First-principles data

When an O atom (bonded to 2 In, 1 Ga and 1 Zn; to 1 In, 1 Ga and 1 Zn without the defect; 3.61 Å from the defect) at interstitial H (charge +1; as a hydroxyl; nearest metals Zn at 2.5 Å, Zn at 2.5 Å, In at 2.6 Å, In at 2.8 Å and In at 3.1 Å) in InGaZnO4 in the amorphous state is calculated with LAK on r2SCAN geometries (remark: such values missed their lab check; a learned potential made the glass; includes a lasting rearrangement of the glass), the ¹⁷O QCC (C_Q) is 2.57 MHz.